Calculated properties

* Mg2TeF2 [I4/mmm, No. 139]: DFT-PBEsol (remark: without LO-TO splitting) highest optical phonon frequency at Γ 356 cm⁻¹
* CoIrRuNb [Pmmm, No. 47], at 4.5 GPa: DFT-HSE06 electronic density of states near the Fermi level (within about 0.2 eV) 0.459 states/eV per atom, average band velocity magnitude at E_F 6.042 10⁵ m/s
* Cu4CaP2 [R-3m, No. 166]: DFT-PBEsol compression modulus 105 GPa
* RhPdMnHf [F-43m, No. 216]: DFT-HSE06 net magnetization 1.25 μB per atom
* PdNiCo [Imm2, No. 44]: DFT-PBEsol compression modulus 219 GPa
* NaYIn2Cl6 [R3]: PET-MAD-S 1.6 (machine-learned potential) heat of formation -1.88 eV atom⁻¹
* Al2In3PSb4 [R3m, No. 160]: PBE0 computed energy gap 0.96 eV
* Sr2AgAs [R-3m]: TM effective mass of electrons 0.23 mₑ
* Ga2InNAs2 [Imm2, No. 44]: DFT-PBEsol (remark: without LO-TO splitting) highest optical phonon frequency at Γ 434 cm⁻¹
* SnAlZr6 [P4/mmm, No. 123]: DFT-PBEsol compression modulus 108 GPa
* Na3WO3F3 [R3]: DFT-PBEsol computed minimum direct band gap 4.736 eV
* scheelite-type BaWO4 [I41/a], -3% biaxial strain in the (001) plane, other dimensions held: evGW0@r2SCAN computed energy gap 7.49 eV